First-principles data

Formula; Symmetry; Method; E_form [eV atom⁻¹]
LaBiO4; C2/c; SevenNet-0+D3(BJ) (machine-learned potential); -2.1
Ag4TeSe3S2; Cm; PBEsol; 0.0
Mg2MoWSe8; P2; r2SCAN; -0.5
digallium pentatelluride; C2/m; r2SCAN+D4; -0.3